First-principles data

* tetragonal CaZr4Zn5 (P4/mmm), (110) facet, t_film = 9.5 Å: HSE density of states within about 0.2 eV of the Fermi energy 0.549 states/eV per atom
* rhombohedral Cu4GaTe5 (R3m), (11-20) facet, t_film = 8.3 Å: MVS density of states within about 0.2 eV of the Fermi energy 0.473 states/eV per atom
* rhombohedral CsSrCaO6I (R3): GGA-PBEsol (remark: doubtful: two programs disagree under PBEsol) conduction-band effective mass 0.66 m_0
* tetragonal Mn3N2 (I4/mmm), Mn-site Ag (AgMn) (5-fold site), 1 out of 24: r²SCAN (remark: doubtful) ΔE_sub 2.99 eV
* Ba2Y2TeSe3H2 (Fmmm): HSE enthalpy of mixing ΔH_mix from the P4/mmm end members BaYSe2H and BaYTe2H 13.23 meV/atom
* hexagonal Nb2WAlC2 (P6_3mc), neutral C vacancy (VC) (next to 3 Nb and 3 W), supercell of 48 atoms: OFR2 density of states within about 0.4 eV of the Fermi energy 0.380 states/eV per atom
* Nb3Ni2 (I4/mmm): GGA-PBEsol elastic stiffness coefficient c33 294.0 GPa, elastic stiffness coefficient c44 63.98 GPa, ν (Hill average) 0.377
* orthorhombic Ca2Ni (Pnma): MACE-MPA-0 (machine-learned potential) compression modulus 27 GPa
* Bi2SSe2 (R3m), sheet, 2 layers: HSE06+D3 conduction-band effective mass 0.13 m_0
* orthorhombic Sr2Zn4Ga3Ge (C222), neutral Zn-on-Ga antisite (ZnGa) (5-fold site), 30-atom simulation cell, with respect to the elemental phases: r²SCAN formation energy E_f 0.50 eV
* ZrMo3S8 (P-6m2), W substituting for Mo (site 2 of 2), 1 in 9: rVV10 density of states within about 0.4 eV of the Fermi energy 0.153 states/eV per atom
* orthorhombic Sc2SSe2 (Immm), Se-site As (AsSe), x_As = 4.17%: r2SCAN+rVV10 theoretical maximum gap around the Fermi energy 0.483 eV